Calculated properties

Formula, Symmetry, Functional, Remark, Result
Mg3VN3, "Cmcm, orthorhombic", DFT-r2SCAN, -, formation enthalpy -1.00 eV per atom
LaPdCuGe2, P4/nmm, DFT-r2SCAN, -, average volume per atom 18.9 Å³/atom
BaMnAl4, Pmma, DFT-r2SCAN, -, Ba 5p PDOS per atom integrated over occupied states 5.9; band center ε_5p − EF of occupied Ba states -13.77 eV; Mn 3d PDOS per atom integrated over occupied states 5.9; band center ε_3d − EF of occupied Mn states -2.58 eV; Al 3p PDOS per atom integrated over occupied states 2.4; band center ε_3p − EF of occupied Al states -3.12 eV
Zr2Ta3Ru, "P63/mmc, hexagonal", DFT-r2SCAN, -, average volume per atom 19.3 Å³/atom
Pr2Zn5Sn, "Cmcm, orthorhombic", DFT-r2SCAN, -, reflectance trough wavelength 600 nm; reflectance at the dip 48 %
NaZnCrF6, P-31c, r²SCAN+U, -, principal component of the electric field gradient at the fluorine site -7.31 ×10²¹ V/m²; fluorine electric field gradient (EFG) asymmetry parameter 0.81
LuAuGe, "P63mc, hexagonal", DFT-r2SCAN, -, "ε″ (interband, 3 eV) 17; ε″ (interband, 5 eV) 9.4"
MgAg5Zn2, "I4/mmm, tetragonal", DFT-r2SCAN, elastically unstable, calculated density 8.71 g/cm^3